We ran LDA on the Na2HOBr (0 1 0) surface (No. 11) (5.6 Å thick film) and found that its theoretical lowest direct band-gap energy E_dir is 2.749 eV.
When the (110) surface of RhCoAl2 (Fm-3m) (12.3 Å film) is calculated with PBEsol, the E_vac − E_F is 5.0 eV.
We ran r2SCAN on the point defect V_Cs (q = 0) (7-fold site) in Cs2LiPO4 (No. 36) (32 atoms/cell) and found that its average outward breathing displacement of the defect's nearest neighbours is 0.014 Å and its displacement d_max of the most displaced host atom is 0.228 Å.
We ran PET-OMat-S (machine-learned potential) on Ti4VPd3 (P4/mmm) and found that its minimum optical phonon frequency ω_min at the Γ point (imaginary modes negative) is 63.08 1/cm.
When the point defect V_Au (q = 0) in CsAgAu2Se2 (No. 12) (36-atom supercell, elemental reference states) is calculated with r²SCAN+D3(BJ) (remark: doubtful: it includes the strain energy of another functional's geometry), the formation energy E_f is 1.2 eV.
We ran HSE06 on a neutral O vacancy (site 3 of 8) in Mg5Zn3O8 (Pm) (32-atom cell) and found that its theoretical widest DOS gap near the Fermi level E_F is 2.760 eV and its theoretical ε(lowest unoccupied) − ε(highest occupied) is 2.760 eV.
When FePt3Ga (C2/c) is calculated with PBEsol+DMFT, the largest long-lived d-shell local moment in the paramagnetic state is 2.799 μB and the highest instantaneous on-site magnetic moment of the d electrons is 2.951 μB.
We ran PBEsol on a (010) film of RhCu5 (about 7 Å thick, with Ag for the outermost Cu) and found that its N(E) within ~0.2 eV of E_F is 0.525 states/eV per atom.